[SevenNet-0 (machine-learned potential)] InBaBO3F2 (space group P-62c): c44 = 22.50 GPa
[PET-OMat-S (machine-learned potential)] CoCdC2S6 (space group R-3): c44 = 12.22 GPa, Poisson's ratio (Voigt–Reuss–Hill average) = 0.323, longitudinal wave velocity of the polycrystalline aggregate = 4.845 km s⁻¹, speed of sound (shear waves, polycrystal) = 2.477 km s⁻¹, θ_D from the mean sound velocity = 319.5 K
[PET-OMat-S (machine-learned potential)] ZrAlC2 (space group P4/mmm): c44 = 94.50 GPa, Poisson's ratio (Voigt–Reuss–Hill average) = 0.251, longitudinal wave velocity of the polycrystalline aggregate = 8.050 km s⁻¹, speed of sound (shear waves, polycrystal) = 4.639 km s⁻¹, θ_D from the mean sound velocity = 674.8 K
[PET-OMat-S (machine-learned potential)] Co11Ti5 (space group P4mm): c44 = 100.7 GPa, Poisson's ratio (Voigt–Reuss–Hill average) = 0.322, longitudinal wave velocity of the polycrystalline aggregate = 5.756 km s⁻¹, speed of sound (shear waves, polycrystal) = 2.949 km s⁻¹, θ_D from the mean sound velocity = 430.2 K
[MACE-MPA-0 (machine-learned potential)] AlInTi4N2 (space group P-6m2): c44 = 89.79 GPa
[PBEsol] ZnPbSSe (space group P3m1): c44 = -24.24 GPa
[PET-OMat-S (machine-learned potential)] LaCoAgSi2 (space group I-4m2): c44 = 72.37 GPa
[EAM (force field)] WMoAl10 (space group P312): c44 = 14.46 GPa